First-principles data

| Crystal | Space group | Theory | Result |
|---|---|---|---|
| C₁₈H₁₇BrN₂O₂ | #4 | r2SCAN+rVV10 shifted to the HSE06 gap | refractive index at 589 nm for light polarized at 17° to a 1.73; n (λ = 589 nm, E at 12° to c) 1.89; index of refraction along b at a wavelength of 589 nm 1.96 |
| Ba₂SrUO₆ | #14 | r²SCAN | elastic constant C44 44.3 GPa; elastic constant C55 42.4 GPa; elastic constant C66 42.0 GPa; elastic constant C15 -0.3 GPa; elastic constant C25 7.0 GPa; elastic constant C35 -7.9 GPa |
| Ca₃Pd₄In₇ | #12 | r²SCAN | hyperbolic bandwidth 0.00 eV; avg. Im ε_inter for λ from 800 to 2500 nm 51 |
| NbAu₈ | #139 | r²SCAN | main component Vzz of the EFG tensor at Nb -6.20 ×10²¹ V/m²; quadrupole asymmetry parameter for niobium 0.00; magnitude of e²qQ/h at the Nb site 48.0 MHz; maximum niobium nuclear quadrupole resonance (NQR) frequency 7.99 MHz |
| ZnPt(NH₃)₄(C₂O₄)₂·4H₂O | #71 | r2SCAN+rVV10 | atomisation energy per atom including spin-orbit effects 4.18 eV/atom |
| K2LiInAs2 | Cmce | r2SCAN+rVV10 shifted to the HSE06 gap | zero-frequency electronic refractive index 2.73; ion-clamped dielectric constant 7.48; 589 nm refractive index 3.22; long-wavelength birefringence 0.161; birefringence at a wavelength of 589 nm 0.164; direct optical absorption onset E_onset at 1 μm⁻¹ 1.53 eV |
| Sc₄CuAgGa₂ | #166 | r²SCAN | ωp 3.43 eV; rms band velocity at the Fermi level 4.05 ×10⁵ m/s; resistivity–mean free path product (ρλ) 17.5 ×10⁻¹⁶ Ω m²; minimum plasma frequency 3.41 eV; plasma frequency along the direction where it is highest 3.47 eV; ρλ along the most favorable axis 17.3 ×10⁻¹⁶ Ω m² |
| TaV₂Fe₃ | #123 | r²SCAN | L* value 76; CIELAB red-green coordinate a* 3; CIE b* -1; CIELAB chroma C* 3 |